{"formula": "W2S3Se", "sg": "R3m", "xc": "PBE+D3(BJ)", "formation enthalpy [eV/atom]": -0.84}
{"formula": "Pb3Ge2Si", "sg": "P3m1", "xc": "GGA-PBE", "formation enthalpy [eV/atom]": 0.32}